ωB97M-V/SMD//B3LYP-D4 run on second transition state in the aqueous cleavage of the Si-H bond of Si(OSiH3)3-H (a cluster model of silicon's native oxide) by H3PO4, 3 further explicit waters, etchant at 1 mol/L, associative path; at this point: Si-H breaks and H transfer finished: Wiberg bond order (WBO) of the silicon–hydrogen bond to the leaving group = 0.37, IAO partial charge of the central Si = 1.77 e, IAO charge on the leaving H = -0.26 e
ωB97M-V/SMD//B3LYP-D4 run on the aqueous oxidation of the Si-Si bond of SiF2-Si on an edge of a ten-atom cage cut from silicon and capped with H, as on a (100) face (a cluster model of silicon) by peracetic acid, 3 further explicit waters, etchant at 1 mol/L, multistep oxidation (remark: this method missed its lab check) finished: ΔG‡ component at 25 °C from the electronic energy in vacuum = 41.9 kJ/mol, continuum solvation component of the Gibbs free energy barrier at 25 °C = -51.0 kJ/mol, ΔZPE term of the free-energy barrier ΔG‡ at 25 °C = 1.3 kJ/mol, thermal enthalpy term in the activation free energy at 25 °C = 0.5 kJ/mol, entropic contribution (−TΔS‡) to the Gibbs free energy of activation at 25 °C = 57.7 kJ/mol
r2SCAN+rVV10 run on TiBr4 adsorbed on a β-Si3N4(0001) surface terminated with 6.0 NH2 nm⁻² and 6.0 NH nm⁻², coverage 0.67 per nm², intact finished: adsorbate net charge from Bader analysis = -0.19 e, E_vac(after adsorption) − E_vac(before adsorption) = 1.33 eV
r2SCAN-D4/SMD//B3LYP-D4 run on aqueous cleavage of the Si-O bond of Si(OH)2-O in the ring Si(OH)2O(SiH2O)4 (a cluster model of SiO2) by H3PO4, 3 further explicit waters, etchant at 1 mol/L, associative path (remark: this method missed its lab check) finished: Gibbs free energy of activation ΔG‡ at 25 °C for the greatest climb from the reactants or any previously reached minimum = 61.3 kJ/mol, log10 of the reaction rate per bond in 1/s from the Eyring equation at 25 °C with 1 M etchant = 2.1
LAK on r2SCAN geometries run on amorphous In-Ga-Zn oxide (In:Ga:Zn = 1:2:1), Ga atom (neighbours O at 1.80, 1.86 and 1.88 Å; H at 1.61 Å; nearest metal In at 3.02 Å; 1.61 Å from the defect) at an O vacancy holding one H (charge 0; as H on metal; the missing O was bonded to 1 In and 2 Ga; nearest metals Ga at 1.9 Å, In at 2.6 Å, Ga at 2.7 Å, In at 3.0 Å and In at 3.6 Å) (remark: not checked against measurements; a learned potential made the glass; the isotropic part lacks core polarization; this form is never the stable one in HSE06) finished: isotropic component of the ⁶⁹Ga hyperfine coupling tensor = 248 MHz, ⁶⁹Ga hyperfine tensor principal component with the smallest absolute value = 237 MHz, principal value of A(⁶⁹Ga) with the second-largest magnitude = 238 MHz, ⁶⁹Ga hyperfine principal value (largest in magnitude) = 270 MHz
r2SCAN+rVV10 run on HfO2:Y (6.25 cat%) in the monoclinic P21/c phase with compensating V_O on 1.56% of sites, clamped to the polar phase's (001) plane at 0% biaxial strain, in its own lowest orientation, one quasi-random Hf30Y2O63 cell finished: average Born effective charge of Y = 3.92 e, average Born effective charge of Hf = 5.10 e, average Born effective charge of O = -2.55 e
r2SCAN+rVV10 run on tetragonal KNbO3(001) thin film (space group P4mm) with silver (001) top and bottom electrodes shorted together, 16 cation planes thick, ending in NbO2 below and KO above, fcc Ag strained to fit the film, abrupt single-domain model, polarized toward the top interface (remark: not checked against measurements; carriers spilled into the film in r2SCAN+rVV10, so barriers and fields reflect a pinned band edge, not the interface) finished: out-of-plane polarization at the film center normalized to the bulk value = 121 %
RPBE//rev-vdW-DF2 run on reaction SiBr* → Br* + Si* on Si/Ti-terminated C54-TiSi2(131) (axes a < b < c) finished: transition-state energy relative to the adsorbed reactant = 0.14 eV
r2SCAN-D4//ωB97X-D3(BJ) run on gaseous GaClI2, name: chlorodiiodogallium (remark: not checked against measurements; probably a little low, as the bonds to iodine come out too short) finished: VEA = 0.90 eV, vertical detachment energy (VDE) of the anion = 3.09 eV
r2SCAN+rVV10//rev-vdW-DF2 run on SiI on (010)-oriented ScSi with a mixed Sc/Si terminating layer (crystal axes chosen so that c < a < b) (remark: the same calculation in rev-vdW-DF2 missed its lab check; the program warned about an electronic state; some starts fell apart, so it may be short-lived) finished: ΔEf (vs. SiH4(g), HI(g), H2(g)) = -2.35 eV
optB88-vdW//rev-vdW-DF2 run on surface reaction SiCl2F* → SiClF* + Cl* on the Ni-terminated δ-Ni2Si(100) surface (axes b < a < c) (remark: the same calculation in rev-vdW-DF2 missed its lab check; only an estimate, as no saddle converged) finished: transition-state energy relative to the adsorbed reactant = 0.44 eV
r2SCAN+rVV10 run on clean RuAl(110) slab, N atom (in C2H6N; bonded to 2 C, and to Al and Ru of the surface) of reacted Sn(NMe2)4 (split into C6H18N3Sn (on Al and Ru) and C2H6N (on Al and Ru)), coverage 1.00 per nm² (remark: other products may be lower) finished: distance from N to its nearest bonded C neighbour = 1.46 Å, longest N–C bond = 1.47 Å, d(N–Al_surf) = 1.96 Å, d(N–Ru_surf) = 2.21 Å, height z (z = 0 at the top heavy atom of the adsorbate-free surface) = 1.7 Å